r2SCAN gives TlNd(SeO4)2 [C2/m] an enthalpy of formation of -1.45 eV/atom.
r2SCAN predicts that Y2RhIn3 [Pmm2] has an enthalpy of formation of -0.64 eV/atom.
r2SCAN predicts that V2RuPt [Cmmm] has an enthalpy of formation of -0.46 eV/atom.
r2SCAN gives NbCuP2 [Pnma] an enthalpy of formation of -0.54 eV/atom.
r2SCAN predicts that ZrAs2O7 [C2/c] has an enthalpy of formation of -2.05 eV/atom.
r2SCAN gives VCrPt6 [P4/mmm] an enthalpy of formation of -0.45 eV/atom.
r2SCAN+rVV10 gives Rb2ZnSiTe4 [I-42m] an enthalpy of formation of -0.74 eV/atom.
r2SCAN gives LiCm2HO3 [Immm] an enthalpy of formation of -2.64 eV/atom.
r2SCAN+rVV10 gives K2Pd2NpSe4 [C2/m] an enthalpy of formation of -1.13 eV/atom.
r2SCAN+rVV10 gives ordered HfTe1.5Se0.5 [P-3m1] an enthalpy of formation of -1.11 eV/atom.
r2SCAN+rVV10 gives C8H7IO [Cc] an enthalpy of formation of -0.10 eV/atom.
r2SCAN+rVV10 predicts that K2Se3 [Cmc21] has an enthalpy of formation of -0.96 eV/atom.